rev-vdW-DF2 gives W3MoSSe7 in P3m1 an average volume per atom of 20.2 A^3/atom.
MS2 gives TiZrMo2Si4 in Pm a theoretical bandgap energy of 0.00 eV.
DFT (PBEsol) predicts that naquite (iron monosilicide) (-1.5% biaxial strain in the (110) plane) has an onset energy of strong light absorption (abs. coeff. 10/μm) of 0.214 eV, a R at 589 nm of 44.78 %, a 589 nm refractive index of 3.626, an extinction coefficient at 589 nm of 2.206, a 193 nm refractive index of 2.909 and an extinction coefficient at 193 nm of 2.380.
r2SCAN meta-GGA gives In3NiCo2 in I4/mmm (I4/mmm order with 56% unlike pairs) a density of states within about 0.4 eV of the Fermi energy of 0.440 states/eV per atom, a spin polarization ratio near the Fermi energy of -24.61 % and a largest atomic spin magnetic moment of 1.218 Bohr magnetons.
r2SCAN meta-GGA gives Ti2MoC in Cmcm a density of states within about 0.2 eV of the Fermi energy of 0.632 states/eV per atom.
WC gives AlGa4InN6 in P3 a conduction-band effective mass of 0.17 m₀.
HSE06 hybrid DFT predicts that wolframite-type MgWO4 in P2/c (remark: doubtful) has a directionally averaged hole effective mass (harmonic mean) of 2.349 m₀.
MS1 gives ZrLa2O2 in I4/mmm (remark: doubtful: it includes the strain energy of another functional's geometry) a ΔHf of -1.88 eV per atom.
HISS gives Ni5Co6Ir in Cmmm (+4.5% uniaxial strain along [001], other dimensions held) (remark: doubtful: the run may have ended in a false, metastable or unconverged electronic or spin state) a net magnetic moment μ of 1.41 Bohr magnetons per atom.
vdW-DF-cx gives Pb2ScNbO6 in C2/m (remark: doubtful: it includes the strain energy of another functional's geometry) a ΔHf of -2.55 eV per atom.
DFT-LDA predicts that PdFeB2 in Imma has a net magnetic moment μ of 0.18 Bohr magnetons per atom.
EAM (force field) gives Co2Pt2Ni3 in C2/m a lowest zone-center optical phonon frequency (negative if imaginary) of 83.21 cm^-1.
r2SCAN meta-GGA predicts that Pb3ZnS2Se2 in P3m1 has a ΔHf of -0.55 eV per atom.
PET-MAD-S 1.6 (machine-learned potential) gives Zn3CdCsAs3 in Pmm2 a ΔHf of -0.38 eV per atom.
MACE-MPA-0 (machine-learned potential) gives Hf2NbV3N6 in P3m1 a bulk modulus K of 236 GPa.
DFT (PBEsol) gives HgAg2GeTe4 in Pmn2_1 a R at 589 nm of 38.26 %, a 589 nm refractive index of 3.778, an extinction coefficient at 589 nm of 1.283, a 193 nm refractive index of 1.353 and an extinction coefficient at 193 nm of 1.971.
r2SCAN meta-GGA gives Pt6TiLi in P4/mmm a mass density of 17.36 g/cc, an average nearest-neighbor distance of 2.738 angstrom, a cell parameter a of 3.901 angstrom, a c of 7.702 angstrom and an average distance from the Li site to its 12 nearest neighbors of 2.743 angstrom.
rVV10 gives C10H8Cl2CuI2N2 in P-1 a theoretical bandgap energy of 0.58 eV.
r2SCAN meta-GGA gives Ag3Ni4W in I4/mmm (on the lattice of WPt4Ag3) a density of states within about 0.2 eV of the Fermi energy of 0.582 states/eV per atom, an elastic tensor component C11 of 102.3 GPa, an elastic tensor component C12 of 30.68 GPa, an elastic tensor component C13 of 7.27 GPa, an elastic tensor component C33 of -39.85 GPa and an elastic tensor component C44 of 31.97 GPa.
DFT (PBEsol) gives NiCu5Cr2 in I4/mmm a density of states within about 0.2 eV of the Fermi energy of 0.626 states/eV per atom, a spin polarization ratio near the Fermi energy of 22.78 %, an arithmetic mean of the Voigt and Reuss shear moduli of 60.22 GPa, a Young's modulus (Voigt–Reuss–Hill average) of 160.4 GPa, an elastic tensor component C11 of 253.5 GPa and an elastic tensor component C12 of 86.43 GPa.
DFT (PBEsol) predicts that Au4PtCr3 in P2/m has a cell parameter a of 5.608 angstrom, a lattice constant b of 3.925 angstrom, a c of 5.632 angstrom, a mass density of 15.26 g/cc, an average nearest-neighbor distance of 2.769 angstrom and an angle β between the conventional lattice vectors a and c of 90.63 °.
DFT (PBEsol) gives TiCu2S3 in Cc (on the lattice of Cu2SnS3) a directionally averaged hole effective mass (harmonic mean) of 0.997 m₀.
DFT (PBEsol) gives Mn2FeSi in P4/mmm (remark: without LO-TO splitting) an ω_max(Γ) of 382 cm^-1.
N12 gives CuIrC4 in Cmmm a ΔHf of 2.28 eV per atom.
MGGAC predicts that AgBaPO4 in I-4 has a median photon energy of the optical transitions of 11.61 eV.
HSE06 hybrid DFT predicts that SnRb2Se2O8 in R-3m has a mass density of 4.449 g/cc, an average nearest-neighbor distance of 1.881 angstrom, a cell parameter a of 5.811 angstrom, a c of 22.04 angstrom and an average distance from the Sn site to its 6 nearest neighbors of 2.629 angstrom.
rev-vdW-DF2 gives ZrTiTe4 in P2/m (-1% uniaxial strain along [001]) (remark: doubtful) a density of states within about 0.2 eV of the Fermi energy of 0.372 states/eV per atom.
DFT (PBEsol) predicts that PtFeHf2Sb2 in I-42d (+1.2% biaxial strain in the (001) plane) (remark: doubtful) has a directionally averaged hole effective mass (harmonic mean) of 1.216 m₀.
PBEsol+DMFT gives orthorhombic lanthanum titanium trioxide in Pnma (-0.8% uniaxial strain along [001]) a largest lasting magnetic moment of any d shell in the paramagnetic regime of 0.431 Bohr magnetons, a largest instantaneous d-shell moment m_inst of 1.350 Bohr magnetons and a mass enhancement factor of 1.813.
HSE06 hybrid DFT gives Ta2Na2Se3S in P3m1 (+2% biaxial strain in the (0001) plane) a strain perpendicular to the (0001) plane of -1.118 %.
PET-OMat-S (machine-learned potential) gives Au2Pb in Fd-3m (-0.5% biaxial strain in the (001) plane) a strain energy per atom of 0.086 meV/atom and an average of the two in-plane principal stresses (tension taken as positive) of -0.117 GPa.
r2SCAN meta-GGA gives Sb4MnSe8 in R-3m (+1.6% biaxial strain in the (0001) plane) a net magnetic moment μ of 0.31 Bohr magnetons per atom.